DFT (LDA) predicts that monoclinic Al2Ga3BN6 [Cm] has an orientationally averaged effective hole mass (harmonic average) of 0.776 m0.

PBE+rVV10L gives monoclinic ordered Ge0.3125Si0.6875 [Pm] (biaxial ε∥ = +0.5%, (001) plane) an orientationally averaged effective hole mass (harmonic average) of 0.169 m0.